Computed values

When the reaction Mo((CH3)3CN)2(N(CH3)2)2* + O* → Mo((CH3)3CN)2(CH3NCH2)(N(CH3)2)* + OH* on Mo(321) is calculated with RPBE//rev-vdW-DF2 (remark: only an estimate, as no saddle converged), the barrier height from the separately adsorbed reactants is 1.50 eV.

When the reaction acac* + H2O* → Hacac* + OH* on Co(0001) (Hacac: acetylacetone (enol), acac: acetylacetonate) is calculated with r²SCAN+rVV10//rev-vdW-DF2 (remark: the same calculation in rev-vdW-DF2 missed its lab check), the barrier height from the separately adsorbed reactants is 0.62 eV.